Calculated properties

crystal, symmetry, system, theory, remark, result
(110)-oriented Nb₅Ta₂ surface, I4/mmm, 11.6 Å film, r2SCAN meta-GGA, -, mean nearest-neighbor separation 2.782 Å; slab thickness d between the centres of the outermost atoms 9.213 Å; shortest interatomic distance d_min 2.751 Å
Ta8Ir, I4/mmm, "(110) surface, 6.8 Å film", r2SCAN meta-GGA, -, surface energy 2.90 J/m2
Ni4ZnO5, Immm, -, HSEsol, not the ground state, total magnetic moment per atom 0.80 μ_B/atom
MnPt8, I4/mmm, "neutral Mn-on-Pt antisite (next to 2 Mn and 10 Pt), 27-atom cell", r2SCAN meta-GGA, -, density of states within about 0.4 eV of the Fermi energy 0.915 states/eV per atom; DOS spin polarization near E_F 19.58 %; maximum spin magnetic moment on a single atom 4.149 Bohr magnetons
CrMn2Al, P4/mmm, "(110) surface, 6.0 Å film", GGA-PBEsol, doubtful, surface energy 2.69 J/m2
Cr₅MgTeSe₇, R3m, -, HSE06 hybrid DFT, -, total magnetic moment per atom 1.14 μ_B/atom
Cs3Cl2Br, P-3m1, "(11-20) surface, 12.4 Å film", HSE06 hybrid DFT, -, calculated energy band gap 4.93 eV
Fe4Ni5, I4/mmm, "(100) surface, 7.5 Å film", GGA-PBEsol, -, total magnetic moment per atom 1.57 μ_B/atom
(110)-oriented YLa₂Mg surface, P4mm, 7.8 Å film, HISS, -, calculated energy band gap 0.00 eV
Pd₆BaSi₄, P6̄m2, "neutral missing Si atom (v_Si) (9-fold site), 33-atom cell, from the pure elements", r²SCAN+D3(BJ)+SOC, doubtful: it includes the strain energy of another functional's geometry, E_f 2.08 eV
(112̄0)-oriented ZnHg₃Se₂Te₂ surface, R3m, 4.4 Å film, MACE-MPA-0 (machine-learned potential), -, surface energy 0.06 J/m2
Al₂Sc₂GaN₅, C2/m, -, WC, doubtful: it includes the strain energy of another functional's geometry, enthalpy of formation -1.33 eV/atom
(100)-oriented WCoSr₂O₆ surface, I4/m, 11.0 Å film, HSE06 hybrid DFT, not the ground state; doubtful: this k-mesh is coarse for a metal, CBM depth below vacuum 3.36 eV
(112̄0)-oriented HgNa₂K₂As₂ surface, R3̄m, 13.3 Å film, HSE06 hybrid DFT, -, mean nearest-neighbor separation 2.851 Å; slab thickness d between the centres of the outermost atoms 11.35 Å; shortest interatomic distance d_min 2.477 Å
RhScGe, Pnma, "substitutional Y impurity at the Sc site (Y_Sc), 1 in 8", r2SCAN meta-GGA, -, density of states within about 0.4 eV of the Fermi energy 0.431 states/eV per atom
(100)-oriented Ag₃Co₅ surface, Imm2, 5.3 Å film, GGA-PBEsol, -, total magnetic moment per atom 1.11 μ_B/atom